Zr5Ru4Rh (P4/mmm) was studied in r2SCAN, where its absorption of a small sphere in water (400 to 700 nm) equals 11 μm²/μm³ and its absorption of a small sphere in water (700 to 1350 nm) equals 5.2 μm²/μm³.
Within r2SCAN, YRh4B4 (P42/n) is found to have an absorption of a small sphere in water (400 to 700 nm) of 13 μm²/μm³ and an absorption of a small sphere in water (700 to 1350 nm) of 4.6 μm²/μm³.
NiPdCuGa (I-4m2) was studied in r2SCAN, where its absorption of a small sphere in water (400 to 700 nm) equals 20 μm²/μm³ and its absorption of a small sphere in water (700 to 1350 nm) equals 5.3 μm²/μm³.
Within r2SCAN, ScMg4Au5 (P4/mmm) is found to have an absorption of a small sphere in water (400 to 700 nm) of 16 μm²/μm³ and an absorption of a small sphere in water (700 to 1350 nm) of 2.7 μm²/μm³.
Within r2SCAN, ScCo3C (Pm-3m) is found to have an absorption of a small sphere in water (400 to 700 nm) of 11 μm²/μm³ and an absorption of a small sphere in water (700 to 1350 nm) of 5.2 μm²/μm³.
Within r2SCAN, ordered Mg7In0.5Al0.5 (P4/mmm) is found to have an absorption of a small sphere in water (400 to 700 nm) of 5.2 μm²/μm³ and an absorption of a small sphere in water (700 to 1350 nm) of 1.2 μm²/μm³.
Ti2MnIr (Fm-3m) was studied in r2SCAN, where its absorption of a small sphere in water (400 to 700 nm) equals 6.4 μm²/μm³ and its absorption of a small sphere in water (700 to 1350 nm) equals 1.7 μm²/μm³.
Nb2CuGa3 (P6_3/mmc) was studied in r2SCAN, where its absorption of a small sphere in water (400 to 700 nm) equals 12 μm²/μm³ and its absorption of a small sphere in water (700 to 1350 nm) equals 4.4 μm²/μm³.
La2RhIrSn4 (Amm2) was studied in r2SCAN, where its absorption of a small sphere in water (400 to 700 nm) equals 17 μm²/μm³ and its absorption of a small sphere in water (700 to 1350 nm) equals 8.2 μm²/μm³.
Within r2SCAN, Ta4SiB (P4/mcc) is found to have an absorption of a small sphere in water (400 to 700 nm) of 11 μm²/μm³ and an absorption of a small sphere in water (700 to 1350 nm) of 4.4 μm²/μm³.
MnFe3B4 (Pmm2) was studied in r2SCAN, where its absorption of a small sphere in water (400 to 700 nm) equals 16 μm²/μm³ and its absorption of a small sphere in water (700 to 1350 nm) equals 6.0 μm²/μm³.
CaAg2Al3 (P6/mmm) was studied in r2SCAN, where its absorption of a small sphere in water (400 to 700 nm) equals 15 μm²/μm³ and its absorption of a small sphere in water (700 to 1350 nm) equals 4.9 μm²/μm³.
LaIr2AlB (Cmcm) was studied in r2SCAN, where its absorption of a small sphere in water (400 to 700 nm) equals 16 μm²/μm³ and its absorption of a small sphere in water (700 to 1350 nm) equals 6.3 μm²/μm³.
KMo3Te3 (P6_3/m) was studied in r2SCAN+rVV10, where its absorption of a small sphere in water (400 to 700 nm) equals 6.7 μm²/μm³ and its absorption of a small sphere in water (700 to 1350 nm) equals 1.6 μm²/μm³.
Within r2SCAN, Ba3Al2Ge4 (C2/m) is found to have an absorption of a small sphere in water (400 to 700 nm) of 13 μm²/μm³ and an absorption of a small sphere in water (700 to 1350 nm) of 3.9 μm²/μm³.
NiAuS2 (R-3m) was studied in r2SCAN, where its absorption of a small sphere in water (400 to 700 nm) equals 14 μm²/μm³ and its absorption of a small sphere in water (700 to 1350 nm) equals 7.6 μm²/μm³.
Within r2SCAN, Sr2CuAu4Zn3 (P-4m2) is found to have an absorption of a small sphere in water (400 to 700 nm) of 24 μm²/μm³ and an absorption of a small sphere in water (700 to 1350 nm) of 4.2 μm²/μm³.
Within r2SCAN, Nb5W4Rh (P4/mmm) is found to have an absorption of a small sphere in water (400 to 700 nm) of 12 μm²/μm³ and an absorption of a small sphere in water (700 to 1350 nm) of 3.1 μm²/μm³.
Within r2SCAN, MgZrPd4Zn2 (P4/mmm) is found to have an absorption of a small sphere in water (400 to 700 nm) of 17 μm²/μm³ and an absorption of a small sphere in water (700 to 1350 nm) of 7.1 μm²/μm³.
Within r2SCAN, Ag4Au4In3 (Immm) is found to have an absorption of a small sphere in water (400 to 700 nm) of 18 μm²/μm³ and an absorption of a small sphere in water (700 to 1350 nm) of 1.6 μm²/μm³.
PuNiAs (P6_3/mmc) was studied in r2SCAN, where its absorption of a small sphere in water (400 to 700 nm) equals 15 μm²/μm³ and its absorption of a small sphere in water (700 to 1350 nm) equals 4.4 μm²/μm³.
Pd2AgAl3 (P4/mmm) was studied in r2SCAN, where its absorption of a small sphere in water (400 to 700 nm) equals 20 μm²/μm³ and its absorption of a small sphere in water (700 to 1350 nm) equals 7.5 μm²/μm³.
Hf4C2Te (R-3m) was studied in r2SCAN, where its absorption of a small sphere in water (400 to 700 nm) equals 18 μm²/μm³ and its absorption of a small sphere in water (700 to 1350 nm) equals 5.0 μm²/μm³.
L12 ErPt3 was studied in r2SCAN, where its absorption of a small sphere in water (400 to 700 nm) equals 7.6 μm²/μm³ and its absorption of a small sphere in water (700 to 1350 nm) equals 5.9 μm²/μm³.